Computed values

r2SCAN predicts that the (010) facet of monoclinic CuAlSeTe (Cc) (t_film = 16.3 Å) has an ionization potential (IP) of 5.35 eV.
PBEsol gives monoclinic Rb₂CaZn₂S₄ (C2/m) a min. optical phonon freq. at Γ (imag. as negative) of 57.43 cm-1.
PBEsol predicts that Au8ZnAl2 (P-1) has a bulk elastic modulus of 146 GPa.
PBEsol gives a neutral missing tantalum atom (next to 12 Al) in tetragonal Ta₂CuAl₅ (P4/mmm) (supercell size: 32 atoms, reference: pure elements) a defect formation enthalpy ΔHf of 1.04 eV.
r2SCAN gives silver incorporated on the tungsten sublattice in orthorhombic tungsten phosphide (on 1 of 16 sublattice sites) a lattice parameter along the a axis of 5.761 Å, a b of 3.290 Å, a unit cell dimension c of 6.219 Å, a doped-site bond distance d_avg, averaged over the 6 nearest neighbours of 2.563 Å and a change in average atomic volume of 1.339 %.
PBEsol predicts that the (10-10) facet of trigonal CaPb₂Te₃ (P-3m1) (t_film = 11.8 Å) has an ionization potential (IP) of 4.85 eV.
OFR2 gives monoclinic barium diselenite (BaSe₂O₅) (C2/c) a computed smallest direct gap of 3.329 eV.
PET-OMat-S (machine-learned potential) gives trigonal CoPd₄Ni₃ (P3m1) a Hill shear modulus of 56.26 GPa, a Young's modulus E in the Hill approximation of 152.6 GPa, an elastic stiffness constant C11 of 271.3 GPa, an elastic stiffness constant C12 of 152.2 GPa, an elastic stiffness constant C13 of 116.3 GPa and an elastic stiffness constant C33 of 282.7 GPa.
r²SCAN+D3(BJ)-ATM gives a neutral missing rhodium atom (next to 12 Rh) in cubic MoRh₇ (Fm-3m) (simulation box of 32 atoms) a DOS within ~0.4 eV of EF of 1.098 states/eV per atom.
PBEsol gives a neutral missing zinc atom in cubic ScHfRhZn (F-43m) (supercell size: 32 atoms, reference: pure elements) a defect formation enthalpy ΔHf of 0.97 eV.
LDA+U predicts that the (010) facet of monoclinic MnZnF₄ (P2₁/c) (t_film = 4.8 Å) (remark: not the ground state; doubtful: it includes the strain energy of another functional's geometry) has a γ_surf of 0.89 J/m2.
HISS predicts that the (010) surface of RuIrCo3 (Imm2) (5.3 Å film) (remark: doubtful: it includes the strain energy of another functional's geometry) has a γ_surf of 1.38 J/m2.
HSE06 gives the (010) facet of orthorhombic Ca₂PtAu (Amm2) (t_film = 3.9 Å) a work function Φ of 2.64 eV.
HSEsol predicts that the (010) facet of orthorhombic Ca₂SnSe₄ (Pbam) (t_film = 11.7 Å) has a computed band gap of 1.31 eV.
r2SCAN predicts that a neutral Au vacancy (next to 3 Al, 3 Au and 3 Ga) in Au3GaAl2 (P21/m) (24-atom cell, from the pure elements) has a defect formation enthalpy ΔHf of 1.04 eV.
r2SCAN gives magnesium incorporated on the cadmium sublattice (site 4 of 5) in monoclinic ordered CdS₀.₄Se₀.₆ (Cm) (on 1 of 15 sublattice sites) a lattice parameter along the a axis of 7.365 Å, a b of 4.252 Å, a unit cell dimension c of 17.57 Å, a doped-site bond distance d_avg, averaged over the 4 nearest neighbours of 2.520 Å and a change in average atomic volume of -0.660 %.
HSE06+D3 gives a sheet of CaMgSbI (R-3m) (1 layer) a cleavage energy Ecl of 0.13 J/m2.
PBEsol predicts that rhombohedral TiTa₂Ru₄Al (R-3m) has a bulk elastic modulus of 257 GPa.
MS2 predicts that cubic ordered FeCo₂Si₀.₂₅Ge₀.₇₅ (Pm-3m) has a net spin moment of 1.46 μ_B/atom.
r2SCAN predicts that the (100) facet of tetragonal BaZnBiSb (I4/mmm) (t_film = 9.1 Å) has a γ_surf of 0.43 J/m2.
LDA gives the (10-11) facet of trigonal EuCd₂Sb₂ (P-3m1) (t_film = 10.7 Å) (remark: doubtful: it includes the strain energy of another functional's geometry) a γ_surf of 0.44 J/m2.
PBEsol predicts that the (101) facet of tetragonal MoPt (P4/mmm) (t_film = 11.3 Å) has a γ_surf of 2.50 J/m2.
LDA predicts that tetragonal Hf₂Ru (P4/mmm) (remark: doubtful: it includes the strain energy of another functional's geometry) has a formation enthalpy of -0.49 eV per atom.
r2SCAN predicts that neutral copper on the cobalt site (next to 6 Co, 4 Cu and 2 Ni) in rhombohedral Co₄NiCu₃ (R-3m) (simulation box of 32 atoms) has a DOS within ~0.4 eV of EF of 0.783 states/eV per atom, a DOS spin polarization near EF of -65.15 %, a total spin magnetic moment of the cell of 29.2 μB and a maximum spin magnetic moment on a single atom of 1.983 μB.